Calculated properties

formula; system; theory; remark; result
amorphous In-Zn oxide (In:Zn = 2:1); In atom (bonded to 6 O at 2.08 to 2.41 Å) (the higher in coupling of 2 such), defect-free, quenched sample 7; r2SCAN meta-GGA; "such values missed their lab check, which had only other elements; a learned potential made the glass"; "¹¹⁵In nuclear quadrupole coupling constant (C_Q) -219 MHz; electric-field-gradient (EFG) asymmetry η 0.44"
amorphous indium gallium zinc oxide with an atomic ratio of In:Ga:Zn = 3:2:1; "In atom (bonded to 5 O and 1 H; to 6 O without the defect; 1.95 Å from the defect) at an O vacancy holding one H (charge -1; as H on metal; the missing O was bonded to 2 In and 1 Ga; nearest metals In at 1.9 Å, In at 2.1 Å, Ga at 2.4 Å, Ga at 3.3 Å and Ga at 3.4 Å)"; LAK on r2SCAN geometries; "such values missed their lab check, which had only other elements; a learned potential made the glass; it may ionize in a larger cell; metals trap two of the electrons, and in HSE06 such forms are almost never as stable as charge +1"; ¹¹⁵In nuclear quadrupole coupling constant (C_Q) 88 MHz
amorphous InGaO_x (In/Ga = 1/1); In atom (bonded to 6 O at 2.12 to 2.36 Å), quenched sample no. 6, free of defects; HSE06 on r2SCAN geometries; "such values missed their lab check, which had only other elements; a learned potential made the glass"; ¹¹⁵In nuclear quadrupole coupling constant (C_Q) 248 MHz
amorphous InGaO_x (In/Ga = 1/2); "In atom (bonded to 5 O; 3.61 Å from the defect) at an O vacancy holding one H (charge +1; as H on metal; the missing O was bonded to 2 Ga; nearest metals Ga at 1.8 Å, Ga at 2.0 Å, Ga at 2.7 Å, In at 3.3 Å and In at 3.6 Å)"; r2SCAN meta-GGA; "such values missed their lab check, which had only other elements; a learned potential made the glass"; "¹¹⁵In nuclear quadrupole coupling constant (C_Q) -237 MHz; electric-field-gradient (EFG) asymmetry η 0.78"
amorphous In-Ga-Zn oxide (In:Ga:Zn = 10:1:1); In atom (bonded to 5 O at 2.05 to 2.19 Å), defect-free, quenched sample 5; HSE06 on r2SCAN geometries; "such values missed their lab check, which had only other elements; a learned potential made the glass; the sign means little, as η is near 1"; ¹¹⁵In nuclear quadrupole coupling constant (C_Q) -209 MHz
amorphous indium gallium zinc oxide with an atomic ratio of In:Ga:Zn = 2:3:1; "In atom (bonded to 4 O; 3.83 Å from the defect) at interstitial H (charge -1; as a hydroxyl; nearest metals Ga at 2.3 Å, Zn at 2.5 Å, Zn at 2.8 Å, Ga at 2.9 Å and In at 2.9 Å)"; LAK on r2SCAN geometries; "such values missed their lab check, which had only other elements; a learned potential made the glass; it may ionize in a larger cell; metals trap two of the electrons, and in HSE06 such forms are almost never as stable as charge +1; the sign means little, as η is near 1"; ¹¹⁵In nuclear quadrupole coupling constant (C_Q) -115 MHz
amorphous InZnO_x (In/Zn = 5/1); "In atom (bonded to 6 O; 2.73 Å from the defect) at interstitial H (charge +1; as a hydroxyl; nearest metals Zn at 2.4 Å, In at 2.6 Å, In at 2.7 Å, In at 2.8 Å and Zn at 2.8 Å)"; LAK on r2SCAN geometries; "such values missed their lab check, which had only other elements; a learned potential made the glass"; ¹¹⁵In nuclear quadrupole coupling constant (C_Q) -238 MHz
amorphous In-Ga oxide (In:Ga = 1:5); In atom (bonded to 6 O at 2.11 to 2.35 Å), defect-free, quenched sample 8; r2SCAN meta-GGA; "such values missed their lab check, which had only other elements; a learned potential made the glass"; "¹¹⁵In nuclear quadrupole coupling constant (C_Q) 174 MHz; electric-field-gradient (EFG) asymmetry η 0.56"
amorphous InZnO_x (In/Zn = 1/1); "In atom (bonded to 6 O; 3.17 Å from the defect) at interstitial H (charge +1; as a hydroxyl; nearest metals Zn at 2.5 Å, Zn at 2.5 Å, In at 2.7 Å, In at 3.0 Å and In at 3.0 Å)"; LAK on r2SCAN geometries; "such values missed their lab check, which had only other elements; a learned potential made the glass"; ¹¹⁵In nuclear quadrupole coupling constant (C_Q) -224 MHz
amorphous InGaO_x (In/Ga = 2/1); "In atom (bonded to 5 O; to 6 O without the defect; 2.50 Å from the defect) at interstitial H (charge -1; as a hydroxyl; nearest metals In at 2.4 Å, In at 2.5 Å, In at 2.5 Å, In at 2.9 Å and Ga at 3.2 Å)"; r2SCAN meta-GGA; "such values missed their lab check, which had only other elements; a learned potential made the glass; it may ionize in a larger cell; metals trap two of the electrons, and in HSE06 such forms are almost never as stable as charge +1; includes a lasting rearrangement of the glass; the sign means little, as η is near 1"; "¹¹⁵In nuclear quadrupole coupling constant (C_Q) 235 MHz; electric-field-gradient (EFG) asymmetry η 0.94"
amorphous In-Ga-Zn oxide (In:Ga:Zn = 4:1:1); "In atom (bonded to 6 O; 2.68 Å from the defect) at interstitial H (charge -1; as a hydroxyl; nearest metals In at 2.6 Å, In at 2.6 Å, In at 2.7 Å, Ga at 3.1 Å and In at 3.1 Å)"; r2SCAN meta-GGA; "such values missed their lab check, which had only other elements; a learned potential made the glass; metals trap two of the electrons, and in HSE06 such forms are almost never as stable as charge +1; includes a lasting rearrangement of the glass"; "¹¹⁵In nuclear quadrupole coupling constant (C_Q) 173 MHz; electric-field-gradient (EFG) asymmetry η 0.30"
am-In2O3; "In atom (bonded to 5 O; to 6 O without the defect; 2.25 Å from the defect) at an O vacancy (charge +2; the missing O was bonded to 3 In; nearest metals In at 2.3 Å, In at 2.3 Å, In at 2.6 Å, In at 3.0 Å and In at 3.5 Å)"; r2SCAN meta-GGA; "such values missed their lab check, which had only other elements; a learned potential made the glass; includes a lasting rearrangement of the glass"; "¹¹⁵In nuclear quadrupole coupling constant (C_Q) 314 MHz; electric-field-gradient (EFG) asymmetry η 0.78"